Calculated properties

With r2SCAN+rVV10, against HSE06's band edges, we obtain for interstitial H in K3BiO in P21/m a trap depth of the deepest defect level, relative to the nearest band edge of 0.42 eV, a depth of the donor charge transition level from the CBM of 0.85 eV, an acceptor CTL w.r.t. VBM of 0.42 eV and a formation energy of H_i⁺ at the VBM of 0.58 eV.

Calculations on an interstitial H atom (H_i) in Hg2GeSiAs4 in I-4, tetragonal with a hydrogen-like model (on r2SCAN+rVV10's band mass) (remark: a hydrogen-like estimate) yield a trap depth of the deepest defect level, relative to the nearest band edge of 0.00 eV and a depth of the donor charge transition level from the CBM of 0.00 eV.

With r2SCAN, against HSE06's band edges, we obtain for a Li-on-Zn substitution (Li_Zn) in ordered Mg0.125Zn0.875O in Cm, monoclinic a trap depth of the deepest defect level, relative to the nearest band edge of 0.52 eV and an acceptor CTL w.r.t. VBM of 0.52 eV.

With r2SCAN+rVV10, against HSE06's band edges, we obtain for Pd on Ag's site in AgSbS in Pnma a trap depth of the deepest defect level, relative to the nearest band edge of 0.29 eV, an acceptor CTL w.r.t. VBM of 0.29 eV, a classical capture barrier of 0.68 eV and a peak position of the acceptor luminescence band of 0.41 eV.

Calculations on a P-on-S substitution (P_S) in Zn3BeAlAsS4 in C2, monoclinic with r2SCAN, against HSE06's band edges (remark: with a trapped carrier that spread in a larger cell) yield a trap depth of the deepest defect level, relative to the nearest band edge of 0.38 eV and an acceptor CTL w.r.t. VBM of 0.38 eV.

Calculations on a Pb-on-Bi substitution (Pb_Bi) in La3Bi5O8I4Cl4 in P4mm, tetragonal with r2SCAN+rVV10, against HSE06's band edges yield a trap depth of the deepest defect level, relative to the nearest band edge of 0.03 eV and a dopant acceptor level above the VBM of 0.03 eV.

Calculations on a Li-on-Zn substitution (Li_Zn) in CuZn2AlTe4 in I-42m, tetragonal with a hydrogen-like model (on r2SCAN+rVV10's band mass) (remark: a hydrogen-like estimate) yield a trap depth of the deepest defect level, relative to the nearest band edge of 0.05 eV and an acceptor CTL w.r.t. VBM of 0.05 eV.

Calculations on an interstitial H atom (H_i) in Cu4Ga3AlTe8 in P-4m2, tetragonal with r2SCAN+rVV10, against HSE06's band edges yield a trap depth of the deepest defect level, relative to the nearest band edge of 0.27 eV, a depth of the donor charge transition level from the CBM of 0.27 eV, an acceptor CTL w.r.t. VBM of 0.43 eV and a formation energy of H_i⁺ at the VBM of 1.51 eV.

Calculations on an interstitial H atom (H_i) in NaGeB3 in Cmcm, orthorhombic with r2SCAN+rVV10, against HSE06's band edges yield a trap depth of the deepest defect level, relative to the nearest band edge of 0.55 eV, a depth of the donor charge transition level from the CBM of 0.57 eV and a formation energy of H_i⁺ at the VBM of 1.63 eV.

With a hydrogen-like model (on r2SCAN+rVV10's band mass), we obtain for a N-on-Te substitution (N_Te) in Cd4Te2SeS in I-42m, tetragonal (remark: a hydrogen-like estimate) a trap depth of the deepest defect level, relative to the nearest band edge of 0.07 eV and an E_A − E_V for N of 0.07 eV.

Calculations on a Cd-on-In substitution (Cd_In) in thallium indium disulfide-III in P63/mmc, hexagonal with a hydrogen-like model (on r2SCAN+rVV10's band mass) (remark: a hydrogen-like estimate) yield a trap depth of the deepest defect level, relative to the nearest band edge of 0.01 eV and a dopant acceptor level above the VBM of 0.01 eV.

With r2SCAN+rVV10, against HSE06's band edges, we obtain for an interstitial H atom (H_i) in AsTeSe in C2/m, monoclinic a trap depth of the deepest defect level, relative to the nearest band edge of 0.11 eV, a depth of the donor charge transition level from the CBM of 0.55 eV, an acceptor CTL w.r.t. VBM of 0.11 eV and a formation energy of H_i⁺ at the VBM of 1.19 eV.

Calculations on Cs on Ba's site in tetragonal BaO2 in I4/mmm with r2SCAN, against HSE06's band edges yield a trap depth of the deepest defect level, relative to the nearest band edge of 1.31 eV and a dopant acceptor level above the VBM of 1.31 eV.

With r2SCAN, against HSE06's band edges, we obtain for a P-on-S substitution (P_S) in AgGaSeS in Cc, monoclinic a trap depth of the deepest defect level, relative to the nearest band edge of 0.85 eV, an acceptor CTL w.r.t. VBM of 0.85 eV, a classical capture barrier of 1.06 eV and a peak position of the acceptor luminescence band of 0.80 eV.

With r2SCAN, against HSE06's band edges, we obtain for the O vacancy (V_O) in Y2Zr5O13 in R3, rhombohedral a trap depth of the deepest defect level, relative to the nearest band edge of 1.22 eV.

Calculations on an interstitial F atom (F_i) in CoGaAl2O6 in Cm, monoclinic with r2SCAN, against HSE06's band edges yield a trap depth of the deepest defect level, relative to the nearest band edge of 0.92 eV and an acceptor CTL w.r.t. VBM of 0.92 eV.

Calculations on a Rb-on-Sr substitution (Rb_Sr) in BaSr3Te2Se2 in R3m, rhombohedral with r2SCAN, against HSE06's band edges yield a trap depth of the deepest defect level, relative to the nearest band edge of 0.33 eV, an acceptor CTL w.r.t. VBM of 0.33 eV, a classical capture barrier of 2.62 eV and a peak position of the acceptor luminescence band of 1.82 eV.

Calculations on a P-on-S substitution (P_S) in Li7Ba6Cu3MgGe4Si2S24 in P1, triclinic with r2SCAN, against HSE06's band edges yield a trap depth of the deepest defect level, relative to the nearest band edge of 1.20 eV, an acceptor CTL w.r.t. VBM of 1.20 eV and a classical capture barrier of 1.57 eV.

Calculations on a Na-on-Mg substitution (Na_Mg) in MgP2 in Pna21, orthorhombic with r2SCAN, against HSE06's band edges yield a trap depth of the deepest defect level, relative to the nearest band edge of 0.33 eV and a dopant acceptor level above the VBM of 0.33 eV.

With r2SCAN, against HSE06's band edges, we obtain for a Se-on-Br substitution (Se_Br) in Sr3SbBr3 in I4132, cubic a trap depth of the deepest defect level, relative to the nearest band edge of 0.71 eV, an acceptor CTL w.r.t. VBM of 0.71 eV, a classical capture barrier of 0.59 eV and a peak position of the acceptor luminescence band of 1.07 eV.

With a hydrogen-like model (on r2SCAN+rVV10's band mass), we obtain for a C-on-N substitution (C_N) in WSi2N4 in R3m, rhombohedral (remark: a hydrogen-like estimate) a trap depth of the deepest defect level, relative to the nearest band edge of 0.17 eV and a dopant acceptor level above the VBM of 0.17 eV.

Calculations on a Be-on-Al substitution (Be_Al) in trichlorosulfonium tetrachloroaluminate in Pc, monoclinic with r2SCAN+rVV10, against HSE06's band edges yield a trap depth of the deepest defect level, relative to the nearest band edge of 1.51 eV, a depth of the donor charge transition level from the CBM of 3.03 eV and a dopant acceptor level above the VBM of 1.51 eV.

Calculations on P on S's site in (As4S5)(S8)3 in P1 with r2SCAN+rVV10, against HSE06's band edges yield a trap depth of the deepest defect level, relative to the nearest band edge of 1.04 eV, a depth of the donor charge transition level from the CBM of 2.40 eV, an acceptor CTL w.r.t. VBM of 1.99 eV, a classical capture barrier of 1.30 eV and a peak position of the acceptor luminescence band of 1.54 eV.

Calculations on a P-on-S substitution (P_S) in CdBeS2 in Pca21, orthorhombic with r2SCAN+rVV10, against HSE06's band edges yield a trap depth of the deepest defect level, relative to the nearest band edge of 1.36 eV, an acceptor CTL w.r.t. VBM of 1.36 eV, a classical capture barrier of 2.20 eV and a peak position of the acceptor luminescence band of 1.86 eV.

With r2SCAN+rVV10, against HSE06's band edges, we obtain for an interstitial H atom (H_i) in ordered Na1.5Li1.5Sb in P-4m2, tetragonal a trap depth of the deepest defect level, relative to the nearest band edge of 0.61 eV, a depth of the donor charge transition level from the CBM of 0.61 eV, an acceptor CTL w.r.t. VBM of 0.63 eV and a formation energy of H_i⁺ at the VBM of 1.10 eV.

With r2SCAN+rVV10, against HSE06's band edges, we obtain for an interstitial H atom (H_i) in CdSe2 in P-421m, tetragonal a trap depth of the deepest defect level, relative to the nearest band edge of 0.77 eV, a depth of the donor charge transition level from the CBM of 0.77 eV, an acceptor CTL w.r.t. VBM of 0.98 eV and a formation energy of H_i⁺ at the VBM of 0.51 eV.

Calculations on Li on Mg's site in Mg3BN3 in P4/mmm with r2SCAN, against HSE06's band edges yield a trap depth of the deepest defect level, relative to the nearest band edge of 0.55 eV, an acceptor CTL w.r.t. VBM of 0.55 eV, a classical capture barrier of 0.01 eV and a peak position of the acceptor luminescence band of 0.16 eV.

With r2SCAN, against HSE06's band edges, we obtain for a Zn-on-Ga substitution (Zn_Ga) in LiAgGa2O4 in Pc, monoclinic a trap depth of the deepest defect level, relative to the nearest band edge of 1.13 eV and a dopant acceptor level above the VBM of 1.47 eV.

Calculations on an interstitial H atom (H_i) in Cu2MgSiTe4 in Pc, monoclinic with r2SCAN+rVV10, against HSE06's band edges yield a trap depth of the deepest defect level, relative to the nearest band edge of 0.34 eV, a depth of the donor charge transition level from the CBM of 1.04 eV, an acceptor CTL w.r.t. VBM of 0.34 eV and a formation energy of H_i⁺ at the VBM of 1.43 eV.

With r2SCAN+rVV10, against HSE06's band edges, we obtain for an interstitial H atom (H_i) in ordered In0.75Al0.25Sb in P-43m, cubic a trap depth of the deepest defect level, relative to the nearest band edge of 0.39 eV, a depth of the donor charge transition level from the CBM of 0.45 eV, an acceptor CTL w.r.t. VBM of 0.39 eV and a formation energy of H_i⁺ at the VBM of 1.46 eV.

Calculations on an interstitial H atom (H_i) in Cd2GeSiAs4 in I-4, tetragonal with r2SCAN+rVV10, against HSE06's band edges yield a trap depth of the deepest defect level, relative to the nearest band edge of 0.26 eV, a depth of the donor charge transition level from the CBM of 0.26 eV, an acceptor CTL w.r.t. VBM of 0.75 eV and a formation energy of H_i⁺ at the VBM of 1.02 eV.

Calculations on an interstitial H atom (H_i) in K3AgSn3Se8 in P4/nbm, tetragonal with r2SCAN+rVV10, against HSE06's band edges yield a trap depth of the deepest defect level, relative to the nearest band edge of 0.82 eV and a depth of the donor charge transition level from the CBM of 0.82 eV.